Calculated properties

Task: estimate the HISS result for Pd4Sn (P2/m) (remark: doubtful: it relaxed to a cell whose proportions differ from the given one's by over 8%).
Answer: D(E) averaged from about 0.4 eV below to about 0.4 eV above E$_{F}$ 0.274 states/eV per atom

Q: What does DFT-r2SCAN give for TiVMoCu (F-43m, #216)?
A: The calculated energy gap is 0.0 eV.

Q: What does r2SCAN-L give for RbLi2F3 (No. 139)?
A: The average volume per atom is 12 Å3/atom.

Q: What does DFT (LDA) give for ZrSSe (P2$_{1}$/m, #11) (+1.5% isotropic strain within the (100) plane)?
A: The softest optical mode frequency at q = 0 (negative if unstable) is 67.16 1/cm.

Q: What does DFT (LDA) give for CdGa$_{2}$SnAs$_{4}$ (I-42m, #121)?
A: The enthalpy of formation is -0.2 eV/atom.

Task: estimate the DFT-PBEsol result for B$_{4}$N$_{3}$P (Pm, #6).
Answer: static dielectric constant 9

Task: estimate the DFT-PBEsol result for SnCdSeTe (P4mm, #99).
Answer: average volume per atom 27 Å3/atom

Task: estimate the AM05 result for PtRhB$_{2}$ (I-4m2, #119) (pressure: 4.5 GPa).
Answer: D(E) averaged from about 0.2 eV below to about 0.2 eV above E$_{F}$ 0.485 states/eV per atom and Fermi-surface average of v$_{F}$ 4.726 10⁵ m/s

Q: What does SevenNet-0 (machine-learned potential) give for defect chalcopyrite manganese thiogallate?
A: The softest optical mode frequency at q = 0 (negative if unstable) is 91.76 1/cm.

Task: estimate the HISS result for BeCd$_{2}$Zn$_{2}$Te$_{5}$ (Imm2, #44).
Answer: calculated smallest direct gap 2.434 eV

Task: estimate the DFT-HSE06 result for PtPdAgIn (Pmmm, #47).
Answer: D(E) averaged from about 0.2 eV below to about 0.2 eV above E$_{F}$ 0.179 states/eV per atom and Fermi-surface average of v$_{F}$ 6.906 10⁵ m/s

Task: estimate the DFT-HSE06 result for HgGa$_{4}$P$_{4}$Se (R3m, #160) (lattice fixed to that of HgGa$_{4}$As$_{4}$Se).
Answer: calculated energy gap 1.1 eV

Task: estimate the PBEsol+D3(BJ) result for Ga$_{6}$N$_{2}$P$_{3}$As (P3m1, #156).
Answer: average volume per atom 17 Å3/atom

Task: estimate the DFT-PBEsol result for La$_{2}$NiSi (R3m, #160) (remark: without LO-TO splitting).
Answer: maximum zone-center phonon frequency (no LO-TO splitting) 307 1/cm

Q: What does SOGGA give for In$_{3}$GaS$_{3}$Se$_{3}$ (R3, #146)?
A: The softest optical mode frequency at q = 0 (negative if unstable) is 49.38 1/cm.

Q: What does DFT-r2SCAN give for η-AuSn$_{4}$ (Ccce, #68) (-1.6% isotropic strain within the (010) plane)?
A: The maximum first-shell bond length around tin is 3.060 Å and the perpendicular strain ε$_{⊥}$ along the (010) normal is 1.689 %.